First-principles data

Formula	Space group	System	Theory	Remark	Result
3C-SiC	F-43m	Au substituting for Si (Au_Si), 3C polytype, charge -1, spin 1, about C3v symmetry, nucleus: C with 4 Si at 1.87 to 1.90 Å, 4.78 Å from the atom with the most spin, mean of 6 alike	hybrid DFT (HSE06)	the ground state is unsure	principal ¹³C hyperfine coupling constant of smallest magnitude 7.22 MHz; A(¹³C) principal value (second largest in magnitude) 7.24 MHz; ¹³C hyperfine tensor eigenvalue with the largest absolute value 12.4 MHz; core spin-polarisation contribution to the ¹³C Fermi contact term -1.68 MHz
interstitial H near the interface of amorphous SiO2 on monolayer MoS2	-	0.4 Å into the monolayer MoS2 from interface 1, bonded to 1 O at charge +1, bonded to 1 H at charge -1	HSE06+D3(BJ)	one site in one model; this method missed its lab check	95Mo isotropic hyperfine interaction at the main spin-bearing atom, charge state 0 38.4 MHz
atomic H on the Si-terminated C49-TiSi2(021) surface	-	axes a < c < b, 1.2 H atoms/nm², most stable site	rev-vdW-DF2	the real surface would probably be partly covered by its own adatoms	wavenumber ν̃ of the lowest of three localised hydrogen vibrations in a static lattice 547 cm⁻¹; H local vibrational mode (LVM) frequency, middle of three, host frozen 554 cm⁻¹; highest of the three vibrational frequencies of H (host atoms fixed) 1722 cm⁻¹
reaction Zr(CH3)2Cp2* → Zr(CH3)Cp2* + CH3* on Al-terminated D023-ZrAl3(110)	-	-	harmonic transition-state theory on rev-vdW-DF2	this method missed its lab check on barriers; the barrier may be too low, as DFT didn't follow the whole path; the barrier may be far too high, as the path may not begin at the reactant's lowest pose	log10 of the forward rate coefficient in s⁻¹ at 200 °C 7.0; log10 of the forward rate coefficient in s⁻¹ at 300 °C 8.2; log10 of the forward rate coefficient in s⁻¹ at 400 °C 9.0; log10 k_b (s⁻¹ per site, unit coverages) at 300 °C 0.5; log10 of the reaction probability per incident gas molecule at 300 °C -4.0
InAl3As4	P-43m	interstitial P, an ordered alloy	DFT (r2SCAN)	-	P–Al nearest-neighbour bond length for charge +1 2.25 Å; P–Al nearest-neighbour bond length for charge -1 2.26 Å
CH3CH2I* → CH2CH2I* + H* on Cp-precovered Ru(0001) (1.9 Cp/nm²)	-	1.59 nm² cell	rev-vdW-DF2	this method missed its lab check on clean surfaces' barriers; the saddle is mainly another motion than the bond's breaking; a reactant or product has no intact minimum; the clean surface's cell may differ in width; the clean surface's value is doubtful; further bonds break past the saddle	change in apparent activation energy relative to the clean surface, both measured from the gas phase 0.20 eV
reaction Rh(cod)(Cp)* → Rh(cyclo[CH2CH2CHCHCH2CHCHCH])(Cp)* + H* on Rh(211) precovered with 11.2 H per nm²	-	1.78 nm² cell, cod: 1,5-cyclooctadiene	optB88-vdW//rev-vdW-DF2	the same calculation in rev-vdW-DF2 missed its lab check on clean surfaces' barriers; an adsorbate's ring lies on the surface, and has nearly left its metal; the barrier may be too high, as the path starts above the reactants' lowest state	barrier height from the adsorbed reactant to the transition state 1.00 eV
reaction Ir(EtCp)(chd)* → Ir(cyclo[CH2CHCHCHCHCH])(EtCp)* + H* on Ir(211) precovered with 7.7 O per nm²	-	1.82 nm² cell, chd: 1,3-cyclohexadiene	harmonic transition-state theory on rev-vdW-DF2	this method missed its lab check on clean surfaces' barriers; a lower path may have been missed; may be too fast, as any rise to the separated fragments isn't counted	base-10 logarithm of the reaction probability per incident gas molecule at 300 °C, if not blocked by the layer 0.0
beta-Ga2O3	C2/m	defect pair of C substituting for O and Ge substituting for Ga (C_O–Ge_Ga), in its lowest form at each charge	hybrid DFT (HSE06)	not checked against measurements	ΔV_rel (q = +1, E_F = E_V) 4.0 Å3; relaxation volume of the defect with charge +1, electron chemical potential at the CBM 11.4 Å3; dE_f/dε_∥ ((001) biaxial strain, tension positive, charge state +1, E_F = E_VBM) -228 meV/%; ∂E_form/∂ε for [100] uniaxial loading with free lateral relaxation, tensile strain positive, charge +1, Fermi energy at the VBM -96 meV/%
intermediate of the gas-phase ligand exchange MoO2(acac)2 + BH3 → MoH(O)2(acac) + BH2OC(CH3)(CHC(CH3)(O))	-	singlet, with both the old and the new bonds; acac: acetylacetonate	ωB97X-D3(BJ)	-	r_B–O (bond formed during the reaction) 1.53 Å; Mayer bond index of the B-O bond that the reaction creates 0.74
bixbyite In2O3	Ia-3	N on O's site next to Sn on In's site, in its lowest form at each charge	DD-r²SCAN	not checked against measurements	lowest principal value of the force dipole tensor at defect charge q = 0 (positive when it dilates the crystal) -0.8 eV; second-largest principal component of the elastic dipole tensor for charge state 0 (positive if the defect expands the lattice) -0.7 eV; elastic dipole tensor, max. principal value (q = 0, > 0 for expansion) 0.5 eV
α-cristobalite SiO2(101) with 4.9 single silanols per nm²	-	reaction O-SiMe2Cl* + O3 → O-SiMeCl(OOOMe)* (oxidant's insertion; following O-H* + SiMe2Cl2 → O-SiMe2Cl* + HCl; the grafted Si is bonded to one O of the surface), 1.63 nm² cell	ωB97M-V//r²SCAN+rVV10	not checked against measurements	reactant adsorption energy (negative if bound) -0.08 eV; ΔE_rxn from the separated reactants to the product -3.03 eV; product energy referenced to the separated reactants, at the energetically preferred site found -3.13 eV
clean Mo(110)	-	band of the C-C stretch of CH3 bonded to C (mixed with the bend of CH bonded to two C and two Mo; C-C stretch of C bonded to three C and Mo; one mode per cell) at the reacting site after the step Pt(MeCp)Me3 → Pt(MeCp)Me2* + Me*, 1.1 nm² cell	DFT-PBEsol	other bonds also changed, which the equation doesn't show; the product may have lower forms	average length of the stretching bonds 1.495 Å
cubic diamond (C)	-	substitutional Ti atom (Ti_C), charge +1, spin 1/2, about C1 symmetry, nucleus: C with 4 C at 1.48 to 1.57 Å, 2.68 Å from the atom with the most spin	DD-PBE0 on HSE06 geometries	-	A_iso(¹³C) 7.85 MHz; dipolar ¹³C hyperfine coupling constant T (A∥ = a_iso + 2T) 0.63 MHz; integrated spin magnetization in the atom's Voronoi volume 0.004 electrons
diffusion of the pair of substitutional Cu and a vacancy on Si sites along the (011) twin boundary in MnP-type NiSi	-	-	DFT (r2SCAN)	not checked against measurements; a path might leave an antisite behind	E_m along [100] 1.36 eV; migration barrier along the easiest direction, referenced to bulk 0.24 eV; migration barrier in the easiest direction minus the bulk's, plus the segregation energy -0.07 eV
O vacancy near the interface of SiO2 on 4H-SiC, polar (0001)/(000-1) faces	-	3.1 Å into the amorphous SiO2 from interface 1, the Si face, (0001), of 4H-SiC against SiO2, total charge 0, reaction: Si-Si + NH3 → Si-NH2 + H-Si	RPBE + transition-state theory with a kT/h prefactor	one path at one site in one model; the bonds that change differ from those named; an end point may not be fully relaxed; the products have a lower arrangement; not checked against measurements	zero-point-corrected log10 of the reverse reaction rate in s⁻¹ at 125 °C -12.8; zero-point-corrected log10 of the reverse reaction rate in s⁻¹ at 400 °C -2.0